Calculated properties

Calculations on AsHThTi in P4/nmm with PBEsol, harmonic yield a lowest zone-centre optic phonon wavenumber calculated with PBEsol (negative when imaginary) of 64 1/cm, a highest Γ-point phonon frequency without LO-TO splitting (PBEsol) of 902 1/cm, a lowest phonon frequency at cell-doubling q-points (PBEsol, negative if imaginary) of 37 1/cm, a most negative imaginary-mode wavenumber calculated with the PBEsol functional (0 if none) of 0 1/cm, a maximum phonon frequency (PBEsol) of 910 1/cm and an average phonon frequency (PBEsol) of 347 1/cm.
With PBEsol, harmonic, we obtain for Ba₂Eu₂OP₂ in I4/mmm a lowest zone-centre optic phonon wavenumber calculated with PBEsol (negative when imaginary) of 57 1/cm, a highest Γ-point phonon frequency without LO-TO splitting (PBEsol) of 332 1/cm, a lowest phonon frequency at cell-doubling q-points (PBEsol, negative if imaginary) of 17 1/cm, a most negative imaginary-mode wavenumber calculated with the PBEsol functional (0 if none) of 0 1/cm, a maximum phonon frequency (PBEsol) of 420 1/cm and an average phonon frequency (PBEsol) of 143 1/cm.
Calculations on Na3VO4·3H2O in R3 with PBEsol, harmonic yield a lowest zone-centre optic phonon wavenumber calculated with PBEsol (negative when imaginary) of 118 1/cm, a highest Γ-point phonon frequency without LO-TO splitting (PBEsol) of 3103 1/cm, a lowest phonon frequency at cell-doubling q-points (PBEsol, negative if imaginary) of 71 1/cm, a maximum phonon frequency (PBEsol) of 3125 1/cm, an average phonon frequency (PBEsol) of 792 1/cm and a PBEsol first phonon gap edge ratio (upper/lower, 1 if gapless) of 1.04.
Calculations on AuO₃P in Ima2 (element: Au) with PBEsol, harmonic yield a lowest zone-centre optic phonon wavenumber calculated with PBEsol (negative when imaginary) of 35 1/cm, a highest Γ-point phonon frequency without LO-TO splitting (PBEsol) of 1155 1/cm, a lowest phonon frequency at cell-doubling q-points (PBEsol, negative if imaginary) of -2 1/cm and a maximum phonon frequency (PBEsol) of 1173 1/cm.
Calculations on the cesium hafnium selenide CsHf₂Se₆ in Immm with PBEsol, harmonic yield a lowest zone-centre optic phonon wavenumber calculated with PBEsol (negative when imaginary) of 28 1/cm, a highest Γ-point phonon frequency without LO-TO splitting (PBEsol) of 234 1/cm, a lowest phonon frequency at cell-doubling q-points (PBEsol, negative if imaginary) of 11 1/cm, a most negative imaginary-mode wavenumber calculated with the PBEsol functional (0 if none) of 0 1/cm, a maximum phonon frequency (PBEsol) of 237 1/cm and an average phonon frequency (PBEsol) of 132 1/cm.
With PBEsol, harmonic, we obtain for BaAg2S2 in P-3m1 (element: Ag) a lowest zone-centre optic phonon wavenumber calculated with PBEsol (negative when imaginary) of 54 1/cm, a highest Γ-point phonon frequency without LO-TO splitting (PBEsol) of 258 1/cm, a lowest phonon frequency at cell-doubling q-points (PBEsol, negative if imaginary) of 20 1/cm, a most negative imaginary-mode wavenumber calculated with the PBEsol functional (0 if none) of 0 1/cm, a maximum phonon frequency (PBEsol) of 267 1/cm and an average phonon frequency (PBEsol) of 130 1/cm.
With PBEsol, harmonic, we obtain for the lithium neodymium oxide LiNdO₂ in P4̄m2 a lowest zone-centre optic phonon wavenumber calculated with PBEsol (negative when imaginary) of 242 1/cm, a highest Γ-point phonon frequency without LO-TO splitting (PBEsol) of 435 1/cm, a lowest phonon frequency at cell-doubling q-points (PBEsol, negative if imaginary) of -49 1/cm, a most negative imaginary-mode wavenumber calculated with the PBEsol functional (0 if none) of -49 1/cm and a maximum phonon frequency (PBEsol) of 640 1/cm.
Calculations on BaNNbO₂ in P4mm with PBEsol, harmonic yield a lowest zone-centre optic phonon wavenumber calculated with PBEsol (negative when imaginary) of 130 1/cm, a highest Γ-point phonon frequency without LO-TO splitting (PBEsol) of 750 1/cm, a lowest phonon frequency at cell-doubling q-points (PBEsol, negative if imaginary) of 78 1/cm, a most negative imaginary-mode wavenumber calculated with the PBEsol functional (0 if none) of 0 1/cm, a maximum phonon frequency (PBEsol) of 919 1/cm and an average phonon frequency (PBEsol) of 313 1/cm.